Q: What does r2SCAN give for a Zn atom (bonded to 4 O; 3.20 Å from the defect) at an O vacancy (charge 0; the missing O was bonded to 2 In and 1 Zn; nearest metals Zn at 1.2 Å, In at 1.9 Å, In at 2.1 Å, Zn at 3.2 Å and Zn at 3.4 Å) in amorphous In-Zn mixed oxide with a molar In-to-Zn ratio of 1:3 (remark: such values missed their lab check; a learned potential made the glass)?
A: The QCC C_Q for Zn-67 is -25.5 MHz and the electric-field-gradient (EFG) asymmetry η is 0.83.